Computed values

We ran PBEsol on Ag_3 cluster on the clean RuAl(110) surface (lowest heaped or upright form) and found that its minimum intra-cluster Ag-Ag bond length is 2.64 angstrom, its distance to the nearest surface Ru atom is 2.65 angstrom, its net Bader charge of the cluster is -0.21 e, its Hirshfeld net spin population N↑ − N↓ of the cluster is 0.0 μ_B and its E_adh (vs. isolated cluster at its as-adsorbed geometry, positive if bound) is 4.68 eV.
When a 4-atom Ag cluster on α-cristobalite SiO2(101) with 2.4 OSiMe3 and 2.4 OH per nm² (lowest heaped or upright form) is calculated with r²SCAN+rVV10 (remark: may include a change of the surface itself; an atom lies within the surface), the minimum intra-cluster Ag-Ag bond length is 2.61 angstrom, the distance to the nearest surface H atom is 2.34 angstrom, the net Bader charge of the cluster is 0.17 e, the Hirshfeld net spin population N↑ − N↓ of the cluster is 0.0 μ_B and the E_adh (vs. isolated cluster at its as-adsorbed geometry, positive if bound) is 1.80 eV.
We ran r²SCAN+rVV10 on a 2-atom Ag nanocluster on β-Si₃N₄(101̄0) whose surface holds 4.5 NH₂ and 4.5 NH per nm² (lowest flat-lying form) (remark: may include a change of the surface itself) and found that its minimum intra-cluster Ag-Ag bond length is 2.59 angstrom, its distance to the nearest surface N atom is 2.33 angstrom, its net Bader charge of the cluster is -0.10 e, its Hirshfeld net spin population N↑ − N↓ of the cluster is 0.0 μ_B and its E_adh (vs. isolated cluster at its as-adsorbed geometry, positive if bound) is 1.84 eV.